| formula | space group | functional | result |
|---|---|---|---|
| Ta2PdAl3 | P63/mmc | DFT-r2SCAN | product of resistivity and electron mean free path along the least favourable axis 36.6 ×10⁻¹⁶ Ω m² |
| Ti5NbZn2 | I4/mmm | DFT-r2SCAN | product of resistivity and electron mean free path along the least favourable axis 22.7 ×10⁻¹⁶ Ω m²; current spin polarisation P 9 % |
| CaMg2Pt2 | P4/mbm | DFT-r2SCAN | product of resistivity and electron mean free path along the least favourable axis 21.0 ×10⁻¹⁶ Ω m² |
| ZrCr2Al4 | I4/mmm | DFT-r2SCAN | product of resistivity and electron mean free path along the least favourable axis 153 ×10⁻¹⁶ Ω m² |
| Ag3SnSb | P21/m | DFT-r2SCAN | product of resistivity and electron mean free path along the least favourable axis 17.9 ×10⁻¹⁶ Ω m² |
| Lu2Cr2C3 | C2/m | DFT-r2SCAN | product of resistivity and electron mean free path along the least favourable axis 59.0 ×10⁻¹⁶ Ω m² |
| MnNiPd14 | P4/mmm | DFT-r2SCAN | product of resistivity and electron mean free path along the least favourable axis 11.1 ×10⁻¹⁶ Ω m²; current spin polarisation P 16 % |
| Ti4W2In3C3 | C2/c | DFT-r2SCAN | product of resistivity and electron mean free path along the least favourable axis 48.4 ×10⁻¹⁶ Ω m² |
| ordered Mg0.5Zn1.5Ag3 | P21/m | DFT-r2SCAN | product of resistivity and electron mean free path along the least favourable axis 12.0 ×10⁻¹⁶ Ω m² |
| ordered Cs0.5Na0.5N2 | I41/amd | DFT-r2SCAN | product of resistivity and electron mean free path along the least favourable axis 131 ×10⁻¹⁶ Ω m²; current spin polarisation P -7 % |
| BaPtAl9 | P63/mmc | DFT-r2SCAN | product of resistivity and electron mean free path along the least favourable axis 29.5 ×10⁻¹⁶ Ω m² |
| AuIrTe4 | P2/m | r2SCAN+rVV10 | product of resistivity and electron mean free path along the least favourable axis 253 ×10⁻¹⁶ Ω m² |
| Ti4AgZn5 | P4/mmm | DFT-r2SCAN | product of resistivity and electron mean free path along the least favourable axis 53.2 ×10⁻¹⁶ Ω m² |
| Y4MgAgAl2 | R-3m | DFT-r2SCAN | product of resistivity and electron mean free path along the least favourable axis 22.9 ×10⁻¹⁶ Ω m² |
| Nb5Ag | Cmmm | DFT-r2SCAN | product of resistivity and electron mean free path along the least favourable axis 10.7 ×10⁻¹⁶ Ω m² |
| Sc4NiIrCu2 | R-3m | DFT-r2SCAN | product of resistivity and electron mean free path along the least favourable axis 12.3 ×10⁻¹⁶ Ω m² |
| Hf2TiInB | P4/mmm | DFT-r2SCAN | product of resistivity and electron mean free path along the least favourable axis 203 ×10⁻¹⁶ Ω m² |
| neptunium diarsenide | P4/nmm | DFT-r2SCAN | product of resistivity and electron mean free path along the least favourable axis 176 ×10⁻¹⁶ Ω m² |
| MgZr2TiN | P4/mmm | DFT-r2SCAN | product of resistivity and electron mean free path along the least favourable axis 23.9 ×10⁻¹⁶ Ω m² |
| LaHfZrN3 | P21/m | DFT-r2SCAN | product of resistivity and electron mean free path along the least favourable axis 33.7 ×10⁻¹⁶ Ω m² |
| Nb3Cr2Ru | P4/mmm | DFT-r2SCAN | product of resistivity and electron mean free path along the least favourable axis 15.2 ×10⁻¹⁶ Ω m²; current spin polarisation P -12 % |
| LaPtP | P-6m2 | DFT-r2SCAN | product of resistivity and electron mean free path along the least favourable axis 33.8 ×10⁻¹⁶ Ω m² |
| Ca11Cu4In9 | Cmmm | DFT-r2SCAN | product of resistivity and electron mean free path along the least favourable axis 56.4 ×10⁻¹⁶ Ω m² |
| SrMg3Ag | P21/m | DFT-r2SCAN | product of resistivity and electron mean free path along the least favourable axis 19.4 ×10⁻¹⁶ Ω m² |